Computed values

beta-gallium(III) oxide (C2/m, #12), Fe at the Ga position, charge +1, spin 2, on the Ga site with 6 O at a mean 2.00 Å, about C1 symmetry, nucleus: Ga with 6 O at 1.92 to 2.15 Å, 3.11 Å from the atom with the most spin by HSE06 (remark: the ground state is unsure; the isotropic part lacks core polarization) → ⁶⁹Ga isotropic hyperfine coupling 5.84 MHz, axial hyperfine coupling constant b of ⁶⁹Ga (with A∥ = a + 2b) 0.82 MHz
InGaZnO4 (IGZO) (P2/m, #10), Ga interstitial, Ga and Zn ordered in rows, charge +2, spin 1/2, about Cs symmetry, nucleus: Ga with 5 O at 1.86 to 2.03 Å, 4.85 Å from the atom with the most spin by r2SCAN on HSE06 geometries (remark: this charge is never the stable one; the isotropic part lacks core polarization; in a test radical the isotropic part was over 25% off the all-electron value) → ⁶⁹Ga isotropic hyperfine coupling 60.3 MHz, axial hyperfine coupling constant b of ⁶⁹Ga (with A∥ = a + 2b) 0.98 MHz
wurtzite GaN (P63mc), As on Ga's site, charge +1, spin 1/2, about C3v symmetry, nucleus: Ga with 4 N at 1.93 to 1.94 Å, 1.93 Å from the atom with the most spin, mean of 3 alike by DD-PBE0 on HSE06 geometries (remark: this charge is never the stable one; the isotropic part lacks core polarization) → ⁶⁹Ga isotropic hyperfine coupling -31.9 MHz, axial hyperfine coupling constant b of ⁶⁹Ga (with A∥ = a + 2b) 1.69 MHz
zinc-blende gallium arsenide (F-43m, #216), pair made of N at the As position and a Ga vacancy, charge -2, spin 1/2, about C1 symmetry, nucleus: Ga with 4 As at 2.44 to 2.47 Å, 2.44 Å from the atom with the most spin by HSE06 (remark: the isotropic part lacks core polarization) → ⁶⁹Ga isotropic hyperfine coupling -38.7 MHz, axial hyperfine coupling constant b of ⁶⁹Ga (with A∥ = a + 2b) 2.31 MHz
zinc-blende gallium phosphide, P vacancy, charge 0, spin 1/2, about Cs symmetry, nucleus: Ga with 3 P at 2.38 to 2.48 Å, 3.64 Å from the atom with the most spin by r2SCAN on HSE06 geometries (remark: this charge is never the stable one; the isotropic part lacks core polarization; in a test radical the isotropic part was over 25% off the all-electron value) → ⁶⁹Ga isotropic hyperfine coupling 810 MHz, axial hyperfine coupling constant b of ⁶⁹Ga (with A∥ = a + 2b) 25.6 MHz